amorphous Ga-Zn oxide (Ga:Zn = 1:1), O atom (bonded to 1 Ga and 2 Zn; 3.96 Å from the defect) at an O vacancy holding one H (charge +1; as H on metal; the missing O was bonded to 2 Ga and 1 Zn; nearest metals Ga at 1.8 Å, Ga at 2.7 Å, Zn at 3.0 Å, Zn at 3.5 Å and Ga at 3.6 Å) by r²SCAN (remark: not checked against measurements; a learned potential made the glass; without the cell's charged background, about 0.2 eV higher per unit of positive charge; with the core hole its sign may differ) → initial-state chemical shift of the O 1s binding energy from its mean in the defect-free film -0.46 eV, initial-state O 1s core-level binding energy shift relative to the same atom in the defect-free structure -0.11 eV